Computed values

With r²SCAN+D3(BJ), we obtain for a 2D form of SnZrHf2S8 (space group C2/m) (3-layer slab) an electron affinity of 5.59 eV.
With hybrid DFT (HSE06), we obtain for Zn2MgTe3(110) (space group C2221) (17.7 Å thick film) an electron affinity of 3.55 eV.
Calculations on the (100) surface of Ba2Y2Ge2O (space group I4/mmm) (4.6 Å film) with DFT (r2SCAN) yield an electron affinity of 1.91 eV.
Calculations on Al3RhS6(11-20) (space group R-3) (12.0 Å thick film) with r²SCAN+D3(BJ)-ATM yield an electron affinity of 5.73 eV.
Calculations on Hg2Cd3S4Te(100) (space group Imm2) (8.5 Å thick film) with hybrid DFT (HSE06) yield an electron affinity of 4.26 eV.
With DFT (PBEsol), we obtain for ordered Sc0.5Ga0.5N(010) (space group C2/m) (6.2 Å thick film) (remark: doubtful: the cells may differ in a second way, such as a distortion that only some of them made, so their differences needn't come from the stated change) an electron affinity of 3.42 eV.
Calculations on the (10-10) surface of InBiSe2 (space group R-3m) (11.0 Å film) with optB86b-vdW yield an electron affinity of 4.20 eV.
Calculations on the (11-20) surface of BaSrO2 (space group P-6m2) (9.1 Å film) with DFT (r2SCAN) yield an electron affinity of 0.88 eV.
With hybrid DFT (HSE06), we obtain for Sn3CdSe4(10-10) (space group R-3m) (4.8 Å thick film) (remark: doubtful: the cells may differ in a second way, such as a distortion that only some of them made, so their differences needn't come from the stated change) an electron affinity of 3.85 eV.
With TM, we obtain for TaAgRb2S4(010) (space group Fddd) (16.9 Å thick film) an electron affinity of 2.89 eV.
With DFT (r2SCAN), we obtain for PdRb2H4(100) (space group I4/mmm) (12.0 Å thick film) an electron affinity of 1.79 eV.
Calculations on Cu2LiKBr4(001) (space group I222) (4.2 Å thick film) with vdW-DF3-opt2 yield an electron affinity of 3.11 eV.